Computed values

Calculations on AlNbO₆Sn₂ [No. 38] with GGA-PBEsol yield a volume of 12.3 Å3/atom. Calculations on AlIn₆P₅Sb₂ [No. 160] ((0001) in-plane biaxial strain of -1.2%) with GGA-PBEsol yield a volume of 26.7 Å3/atom. With AM05, we obtain for In2AsPS6 [Pmmn] a hole conductivity effective mass (directional harmonic mean) of 0.926 m_e. With r²SCAN, we obtain for In₃Mn₂Y₃ [No. 189] a magnetic moment of 0.85 μ_B/atom.